First-principles data

Task: estimate the transition-state theory on r2SCAN+rVV10 with PBEsol's prefactor result for a single Ir adatom at an A step (with a square microfacet) of Rh(111) (remark: this method missed its lab check on barriers; the adatom is metastable, as it's lower once it enters or rearranges the surface; the slab's magnetism may be an artefact).
Answer: rate per path of hopping along the step's foot (25 °C) 0.0021 s⁻¹, rate per path of hopping along the step's foot (100 °C) 2.4 s⁻¹, rate per path of hopping along the step's foot (250 °C) 7400 s⁻¹ and rate per path of hopping along the step's foot (400 °C) 630000 s⁻¹